Simulation summary

HSE06 hybrid DFT run on Ga1 N1, Ca atom occupying a Ga lattice site complexed with a Li atom occupying a Ga lattice site (CaGa–LiGa), charge -2, spin 1/2, about Cs symmetry, nucleus: N with 4 Ga at 1.93 to 1.97 Å, 2.91 Å from the atom with the most spin, mean of 2 alike finished: isotropic ¹⁴N hfcc = 3.47 MHz, ¹⁴N anisotropic hyperfine constant b (A∥ = a + 2b) = 1.78 MHz, e²Qq/h (¹⁴N) = 0.26 MHz, EFG asymmetry parameter η = 0.58, local spin population from Voronoi analysis = 0.030 electrons, spin-up minus spin-down s occupation in the atom's PAW sphere = 0.002 electrons
HSE06 hybrid DFT run on Al1 N1, Mg atom occupying an Al lattice site complexed with a Mg atom occupying an Al lattice site (MgAl–MgAl), charge -1, spin 1/2, about Cs symmetry, nucleus: N with 3 Al at 1.84 to 1.87 Å and 1 Mg at 2.01 Å, 3.23 Å from the atom with the most spin, mean of 2 alike finished: isotropic ¹⁴N hfcc = 2.19 MHz, ¹⁴N anisotropic hyperfine constant b (A∥ = a + 2b) = 2.14 MHz, e²Qq/h (¹⁴N) = -0.46 MHz, EFG asymmetry parameter η = 0.85, local spin population from Voronoi analysis = 0.038 electrons, spin-up minus spin-down s occupation in the atom's PAW sphere = 0.001 electrons